Calculated properties

HSE06 hybrid DFT run on orthorhombic IrPdB (Fdd2, #43), r2SCAN-relaxed structure, c < a < b finished: mean Fermi velocity = 4.66 ×10⁵ m/s
HSE06+rVV10 on r²SCAN+rVV10 geometries run on one Na atom on free-standing monolayer 1H-MoS2 with O in place of both S atoms of one column (remark: the same calculation in r2SCAN+rVV10 missed its lab check) finished: binding energy (at its deepest site, against the free atom, positive if bound) = 1.90 eV, energy relative to the free atom (at the transition state for passing through) = 4.92 eV, energy relative to an adatom on the pristine sheet (at its deepest site) = -0.44 eV, energy relative to an adatom on the pristine sheet (at the transition state for passing through) = 6.38 eV
r2SCAN meta-GGA run on TiN(001)/m-HfO₂(010)/TiN(001) stack with an interstitial H, interface #1, 1.7 Å from the electrode's outermost atomic layer, 9.4×10¹³/cm² (remark: one site in one model; includes another atom's leaving its site) finished: number of Bader electrons that the electrode gains from the defect = -0.36, length of the H atom's shortest bond, to Ti = 1.85 Å, Bader charge of the H atom = -0.64 e
r²SCAN+rVV10 run on hydroxylated monoclinic ZrO₂(1̄11) with 4.5 bridging OH nm⁻², reaction O-H* + MoCl5 → O-MoCl4* + HCl at a full inhibitor layer of butylphosphonic acid (bound by BuPO3H2 + OH* → PC4H10O3* + H2O; 4.5 per nm²), less one molecule per cell,, supercell area of 1.33 nm² (remark: not checked against measurements; a surface atom is drawn up, over an unknown barrier; other bonds change too; the reference layer relaxed to a lower form) finished: reaction energy (from the separated reactants to the adsorbed products) = -1.47 eV
ωB97M-V/SMD//B3LYP-D4 run on the aqueous cleavage of the Si-N bond of Si(NH2)2F-NHSiH3 (a cluster model of silicon nitride) by H3PO4, no further explicit waters, etchant at 1 mol/L, associative path (remark: this method missed its lab check) finished: electronic energy of the product complex relative to the separated reactants = -134.8 kJ/mol
HISS run on vacant O site near the interface of SiO₂ on Si₃N₄, d_int = 0.2 Å (in a-Si₃N₄, from interface #1) (remark: one site in one model; the carrier is trapped on other atoms nearby; the same calculation in HSE06 missed its lab check) finished: transition level above valence band of amorphous Si3N4 (0/-1) = 3.98 eV
optB88-vdW//rev-vdW-DF2 run on Si(CH₃)(N(CH₃)₂)(ads) on Mo(110) (remark: the same calculation in rev-vdW-DF2 missed its lab check) finished: formation energy (against CH4(g), SiH4(g), NH3(g) and H2(g)) = -0.24 eV
r2SCAN meta-GGA run on Σ73 (11 5 0)[001] symmetric tilt grain boundary in bcc W (remark: not checked against measurements) finished: work of separation = 5.06 J/m²
DFT-LDA run on rock salt Al0.67Sc0.33N with Lu on 2.08% of the cation sites, stress-free, one quasi-random Al31Sc16LuN48 cell (remark: the same calculation in r2SCAN+rVV10 missed its lab check) finished: energy relative to the wurtzite phase = 7.1 meV per formula unit
ωB97M-V//r²SCAN+rVV10 run on bare AlN(101̄0) surface, reaction Zn (adatom) + Al (top layer) → Zn (top layer) + Al (adatom) (incorporation of an adatom), surface supercell of 1.23 nm² (remark: not checked against measurements) finished: incorporation energy (negative if favourable) = 1.42 eV
harmonic transition-state theory on rev-vdW-DF2 run on elementary step CH₃NHCH₂* + * → CH₃NHCH* + H* on Ru(0001) (remark: this method missed its lab check on barriers) finished: log10 of the forward rate constant in s⁻¹ (200 °C) = 10.5, log10 of the forward rate constant in s⁻¹ (300 °C) = 10.9, log10 of the forward rate constant in s⁻¹ (400 °C) = 11.3, log10 of the backward rate constant in s⁻¹ (300 °C, per site at unit coverages) = 8.0
binary-encounter-Bethe (BEB) theory on Hartree-Fock orbitals with an ωB97M-V threshold run on gaseous TiO(OH)2, name: dihydroxooxotitanium (remark: not checked against measurements; its ionization threshold is unsure; Hartree-Fock's electronic state may differ from DFT's) finished: electron-impact ionization rate coefficient (Maxwellian electrons, kT = 2 eV) = 9.2e-17 m³/s, electron-impact ionization rate coefficient (Maxwellian electrons, kT = 3 eV) = 9.8e-16 m³/s, electron-impact ionization rate coefficient (Maxwellian electrons, kT = 5 eV) = 7.8e-15 m³/s, electron-impact ionization rate coefficient (Maxwellian electrons, kT = 10 eV) = 4.7e-14 m³/s
r²SCAN with semicore states run on In-Ga-Zn oxide (amorphous, 1:2:1 metal atomic ratio), O atom (bonded to 1 In, 1 Ga and 2 Zn at 1.93 to 2.11 Å), melt-quench model no. 2, without defects (remark: such values missed their lab check; a learned potential made the glass) finished: quadrupole coupling C_Q of ¹⁷O = -2.18 MHz
r²SCAN+rVV10 run on Si(100)-(2×1) slab, one OH plus one H per dimer, every OH on the same row side, etch step (*Si)2(*SiH)Si(OH) + H2O(g) → (*Si)(*SiH)Si(OH)2 + *SiH (H2O breaking the Si-Si back bond), cell area 1.18 nm² (remark: not checked against measurements) finished: adsorption energy before reaction (negative if bound) = -0.70 eV, reaction energy (from the separated reactants to the product) = -0.61 eV
HSE06 hybrid DFT run on oxygen vacancy (V_O) close to the interface between amorphous HfO₂ and amorphous In₃GaZn₂O₈, 3.4 Å deep in the a-HfO₂ layer measured from interface 1, bonded to 3 Hf (remark: one site in one model; one charge is only metastable; the defect moves or rebonds away from this site; not converged with the cell's size; a lower structure may be missing; this method missed its lab check; includes rebonding) finished: mass-weighted displacement ΔQ between the charge states (+2/0) = 23.9 amu^½ Å
PBE0-D3(BJ)//ωB97X-D3(BJ) run on the gas-phase dissociative electron attachment e⁻ + InH2(NEt2) → InH(NEt2) + H⁻ (remark: not checked against measurements) finished: thermochemical threshold energy at 0 K = 2.31 eV
rev-vdW-DF2 run on Co_Pt defect in a free-standing 1T-PtS₂ monolayer (remark: such values missed their lab check) finished: transition level above valence band (+1/0) = -0.30 eV, transition level below conduction band (+1/0) = 2.06 eV, transition level relative to the vacuum level (+1/0) = -6.87 eV, transition level above valence band (0/-1) = 0.78 eV, transition level below conduction band (0/-1) = 0.98 eV, transition level relative to the vacuum level (0/-1) = -5.78 eV
HSE06 hybrid DFT run on monoclinic InGaZnO₄ (P2/m, #10), nearest-neighbor F_O–Li_Zn pair, cation-ordered phase, lowest-total-energy configuration at each defect charge (remark: not checked against measurements) finished: lowest principal value of the elastic dipole (positive if it expands the crystal) (charge 0) = -3.1 eV, middle principal value of the elastic dipole (positive if it expands the crystal) (charge 0) = -0.4 eV, highest principal value of the elastic dipole (positive if it expands the crystal) (charge 0) = -0.1 eV
transition-state theory on HSE06-D3(BJ)//r²SCAN+rVV10 with a CCSD(T) cluster correction run on OH-terminated SiO₂(101) (α-cristobalite, single silanols, 4.9 OH nm⁻²), etch step (*O)2(*S)SiF + HF(g) → (*O)2SiF2 + *SH (HF breaking the Si-S back bond; S in place of one of the site's O neighbours), in-plane cell area of 1.63 nm² (remark: r2SCAN+rVV10 missed its lab check on barriers; a higher saddle may lie on the way) finished: log10 of the rate of crossing the barrier in s⁻¹ (from the gas at 1 Torr, per free site, 250 °C) = -9.1, log10 of the rate of crossing the barrier in s⁻¹ (from the gas at 1 Torr, per free site, 600 °C) = -4.4, log10 of the rate constant of crossing the barrier in s⁻¹ (from the adsorbed state, 25 °C) = -18.4, log10 of the rate constant of crossing the barrier in s⁻¹ (from the adsorbed state, 250 °C) = -5.1, log10 of the rate constant of crossing the barrier in s⁻¹ (from the adsorbed state, 600 °C) = 2.0
r²SCAN+rVV10 run on a free-standing (101) film of 8 cation layers cut from polar orthorhombic (Pca21) HfO2, polar axis c, with 3 × (O replaced by NH) on each face per 36 Å² cell (remark: not checked against measurements; it may have no barrier to the lower form; only metastable) finished: mean cation Bader charge in cation layer 7 (counted from the polarization's positive face) = 2.60 e, mean cation Bader charge in cation layer 8 (counted from the polarization's positive face) = 2.50 e
r2SCAN meta-GGA run on NbN (P-6m2), H trapped at a vacancy of N, H next to 6 Nb and 2 N (remark: rough, from a coarse k-mesh) finished: relaxation volume = 0.8 Å³
r²SCAN ΔSCF on r²SCAN+rVV10 geometries run on pristine TiN(100), C atom (bonded to H and 2 C; one of 4 alike) of intact adsorbed benzotriazole, at a coverage of 0.86/nm² (remark: not checked against measurements) finished: core-level C 1s binding-energy shift (relative to C bonded to H and 2 C in gaseous benzotriazole, 1.38 and 1.40 Å from its heavy neighbours, after adding the adsorbate-free surface's work function) = -3.32 eV, initial-state part of the C 1s shift (relative to C bonded to H and 2 C in gaseous benzotriazole, 1.38 and 1.40 Å from its heavy neighbours, after adding the adsorbate-free surface's work function) = -0.35 eV, final-state (screening) part of the C 1s shift (relative to C bonded to H and 2 C in gaseous benzotriazole, 1.38 and 1.40 Å from its heavy neighbours, after adding the adsorbate-free surface's work function) = -2.97 eV
PBEsol on rescaled r²SCAN geometries run on additional O atom in a-Ta₂N, mean over cells, most stable site half filled in equilibrium with ideal triplet O2 gas (remark: not checked against measurements; the glass itself settled at a site, which makes this unsure; a most stable site has a host atom moved to another place, and a lower one may have been missed; a learned potential made the glass) finished: log10 of the gas pressure in bar (25 °C) = -126.6, log10 of the gas pressure in bar (100 °C) = -99.3, log10 of the gas pressure in bar (400 °C) = -50.9
RPBE//r²SCAN+rVV10 run on Al(111) surface carrying 1.2 adsorbed nitrogen atoms per nm², with no termination before adsorption, reaction 1/2 N2(g) → N(surface), cell area 0.83 nm² (remark: r2SCAN+rVV10 missed its lab check; a rebuilt layer, which a real surface needn't reach) finished: mean reaction energy (from zero up to this coverage) = -0.58 eV
transition-state theory on r²SCAN+rVV10 run on amorphous Ta2O5 with 4.7 OH per nm², reaction O-H* + MoO2Br2 → O-MoO2Br* + HBr, 1.27 nm² cell, gas at 10 Pa (remark: this method missed its lab check on sticking probabilities; a lower path may exist; includes a surface proton's move; one patch of a glass that a learned potential made; the slab has a lower form; with estimated vibrations) finished: Arrhenius activation energy of the reaction from the adsorbed state (250 °C) = 0.60 eV, log10 of the prefactor of the reaction from the adsorbed state in s⁻¹ (250 °C) = 13.5, log10 of the rate constant of the reaction from the adsorbed state in s⁻¹ (250 °C) = 7.7
harmonic transition-state theory on optB88-vdW//rev-vdW-DF2 run on the reaction cyclo[CH(SiI2)CHCHCHCH]* → (Cp)* + SiI2* on Si-terminated NbSi2(10-12) (remark: the same calculation in rev-vdW-DF2 missed its lab check on barriers; a bond is so stretched that an adsorbate may be little more than its pieces; further bonds break past the saddle) finished: log10 of the forward rate constant in s⁻¹ (200 °C) = 3.4, log10 of the forward rate constant in s⁻¹ (300 °C) = 5.3, log10 of the forward rate constant in s⁻¹ (400 °C) = 6.6
r²SCAN+rVV10 run on otherwise clean Si0.5Ge0.5(001)-2×1, strained to the lattice of Si (−2.0%), reaction GeH2* → GeH* + H* (decomposition of an adsorbed fragment; the group's H moves to a surface Si atom that is two bonds from its site) bridging the two atoms of one dimer (Si and Si), 2.36 nm² cell (remark: one random arrangement of the alloy) finished: H-Si distance at the transition state (a bond that the reaction forms) = 1.70 Å, Ge-H distance at the transition state (a bond that the reaction breaks) = 1.93 Å, lower bound on the transition state's imaginary frequency = 527 cm-1
ωB97X-D3(BJ) run on gaseous BCl3(OMe2)⁺, doublet, cation of: trichloro(dimethyl ether)boron finished: highest Hirshfeld spin population on one Cl atom = 0.49, Hirshfeld spin population on the dimethyl ether ligand = 0.01
RPBE//rev-vdW-DF2 run on MoO(OH)Cl₂* on Si-terminated Mo₃Si(110) (remark: the same calculation in rev-vdW-DF2 missed its lab check) finished: formation energy (against Mo(s), HCl(g), H2O(g) and H2(g)) = -1.96 eV
r²SCAN+rVV10//rev-vdW-DF2 run on H* + Ta(C₂H₅)Cl₄* → C₂H₆* + TaCl₄* on Al-terminated Al₃Ta(110) (remark: the same calculation in rev-vdW-DF2 missed its lab check; a lower minimum lies just before the saddle) finished: activation barrier from the separately adsorbed reactants = 0.37 eV
scalar-relativistic LDA run on Al–Tl pair (neutral atoms, isolated), ΔE = E_pair − ΣE_atom, lowest electronic state identified (remark: not checked against measurements; lacks spin-orbit coupling, which matters here) finished: interaction energy (1.6 Å apart) = 9.578 eV, interaction energy (1.8 Å apart) = 3.227 eV, interaction energy (2 Å apart) = 0.217 eV, interaction energy (2.2 Å apart) = -1.140 eV, interaction energy (2.4 Å apart) = -1.661 eV
PBEsol on r²SCAN geometries run on interstitial K in amorphous SrTiO₃, q = +1 e, Fermi level in mid-gap, arithmetic mean over the global-minimum sites of the cells (remark: not checked against measurements; a learned potential made the glass) finished: solution energy (against bulk K) = -1.61 eV, solution energy (against a free K atom) = -2.54 eV